When ordered Ga0.75Al0.25N (space group #8) ((001) biaxial strain, ε = -1%) is calculated with PBE, the longest distance from Al to its first shell of neighbours is 1.909 Å and the strain normal to the (001) plane is 0.698 %.
When Ba3Al2Sn2 (space group #71) ((001) biaxial strain, ε = +2.4%) is calculated with r2SCAN, the longest distance from Al to its first shell of neighbours is 2.802 Å and the strain normal to the (001) plane is -1.346 %.
When MnFeAlSb (space group #4) (uniaxial [001] strain of +3%) is calculated with PBE, the longest distance from Al to its first shell of neighbours is 3.148 Å and the mean transverse strain is -0.635 %.
When In3AlSb3As (space group #47) (uniaxial [100] strain of -0.8%) is calculated with PBE, the longest distance from Al to its first shell of neighbours is 2.939 Å and the mean transverse strain is 0.233 %.
When PtCu2Al3 (space group #42) is calculated with r2SCAN, the longest distance from Al to its first shell of neighbours is 3.271 Å.
We ran r2SCAN on In5AlP6 (space group Cm) (+1.5% uniaxial strain along [001]) and found that its longest distance from Al to its first shell of neighbours is 2.431 Å and its mean transverse strain is -0.511 %.
We ran PBE+D3(BJ) on AlCl3 (aluminum chloride) (space group #12) (pressurized to 4 GPa) and found that its longest distance from Al to its first shell of neighbours is 2.302 Å and its change in volume is -12.41 %.
We ran PBE on Ag2CuAl2 (space group Immm) (-1% biaxial strain in the (001) plane) and found that its longest distance from Al to its first shell of neighbours is 2.951 Å and its strain normal to the (001) plane is 0.768 %.
When ordered Ga0.2Al0.8As (space group #44) (uniaxial [001] strain of +1%) is calculated with LDA, the longest distance from Al to its first shell of neighbours is 2.447 Å and the mean transverse strain is -0.328 %.
We ran r2SCAN on AgCuAl (space group #12) ((001) biaxial strain, ε = -1.5%) and found that its longest distance from Al to its first shell of neighbours is 2.863 Å and its strain normal to the (001) plane is 2.199 %.
When AlB5P6 (space group #38) is calculated with rev-vdW-DF2, the longest distance from Al to its first shell of neighbours is 2.178 Å.
We ran PBE on SrAl2HfO6 (space group Imm2) (+3% biaxial strain in the (100) plane) and found that its longest distance from Al to its first shell of neighbours is 2.186 Å and its strain normal to the (100) plane is -1.618 %.
When Li2NiAlO4 (space group #12) ((001) biaxial strain, ε = -3%) is calculated with PBEsol, the longest distance from Al to its first shell of neighbours is 1.919 Å and the strain normal to the (001) plane is 2.504 %.
We ran PBE on TiCoIrAl (space group Pmmm) (-2% biaxial strain in the (010) plane) and found that its longest distance from Al to its first shell of neighbours is 2.866 Å and its strain normal to the (010) plane is 1.879 %.
We ran PBEsol on ordered Sc0.6Al0.4N (space group #12) (uniaxial [100] strain of -0.75%) and found that its longest distance from Al to its first shell of neighbours is 2.220 Å and its mean transverse strain is 0.135 %.
We ran PBEsol on YInAl2N4 (space group #47) (pressurized to 5 GPa) and found that its longest distance from Al to its first shell of neighbours is 2.245 Å and its change in volume is -2.357 %.
When GaAl4Sb5 (space group Imm2) (+2% uniaxial strain along [010]) is calculated with PBEsol, the longest distance from Al to its first shell of neighbours is 2.688 Å and the mean transverse strain is -0.523 %.
We ran PBEsol on Ga2AlAs3 (space group #44) ((001) biaxial strain, ε = -1%) and found that its longest distance from Al to its first shell of neighbours is 2.451 Å and its strain normal to the (001) plane is 0.936 %.
We ran r2SCAN on MgZnAl4O8 (space group #8) ((001) biaxial strain, ε = +1.5%) and found that its longest distance from Al to its first shell of neighbours is 2.035 Å and its strain normal to the (001) plane is -1.477 %.
When η2-AlCu ((100) biaxial strain, ε = -2.4%) is calculated with PBE, the longest distance from Al to its first shell of neighbours is 3.051 Å and the strain normal to the (100) plane is 1.534 %.
When PtNiCu2Al4 (space group #47) ((001) biaxial strain, ε = -3%) is calculated with PBE, the longest distance from Al to its first shell of neighbours is 3.331 Å and the strain normal to the (001) plane is 5.246 %.
We ran PBE on In2AlPAs2 (space group #8) (pressurized to 8 GPa) and found that its longest distance from Al to its first shell of neighbours is 2.413 Å and its change in volume is -10.21 %.
We ran PBEsol on InGaAl2SbAs3 (space group Pm) (at 3 GPa) and found that its longest distance from Al to its first shell of neighbours is 2.563 Å and its change in volume is -4.347 %.
When YScAlN3 (space group #8) (uniaxial [010] strain of +3%) is calculated with r2SCAN, the longest distance from Al to its first shell of neighbours is 2.242 Å and the mean transverse strain is -0.758 %.
We ran PBEsol on TiTaAl2 (space group #38) ((010) biaxial strain, ε = +1%) and found that its longest distance from Al to its first shell of neighbours is 2.900 Å and its strain normal to the (010) plane is -0.495 %.
When CoNiAl2 (space group #25) (uniaxial [001] strain of -0.5%) is calculated with PBE, the longest distance from Al to its first shell of neighbours is 2.791 Å and the mean transverse strain is 0.144 %.
We ran PBEsol on AuAl2Bi2 (space group #15) (uniaxial [001] strain of -1%) and found that its longest distance from Al to its first shell of neighbours is 2.594 Å and its mean transverse strain is 0.294 %.
We ran r2SCAN on Sc3InAl2N6 (space group #5) (uniaxial [001] strain of -1%) and found that its longest distance from Al to its first shell of neighbours is 2.141 Å and its mean transverse strain is 0.206 %.
When AlB3N4 (space group Imm2) (at 1 GPa) is calculated with r2SCAN+D3(BJ), the longest distance from Al to its first shell of neighbours is 1.685 Å and the change in volume is -2.986 %.
We ran PBE on Al3B5C (space group Amm2) (-3% biaxial strain in the (001) plane) and found that its longest distance from Al to its first shell of neighbours is 2.464 Å and its strain normal to the (001) plane is 0.761 %.
When monoclinic aluminum niobate (space group #12) ((100) biaxial strain, ε = +1.5%) is calculated with PBE, the longest distance from Al to its first shell of neighbours is 2.010 Å and the strain normal to the (100) plane is -1.261 %.
When InGaAl2As2Sb2 (space group #6) ((001) biaxial strain, ε = -1.2%) is calculated with r2SCAN, the longest distance from Al to its first shell of neighbours is 2.644 Å and the strain normal to the (001) plane is 0.633 %.